First-principles data

| crystal | space group | theory | formation energy per atom [eV atom⁻¹] |
|---|---|---|---|
| NiMo6Te8 | #1 | r2SCAN meta-GGA | -0.28 |
| Cs2AsTe3 | P21/c | r2SCAN+rVV10 | -0.77 |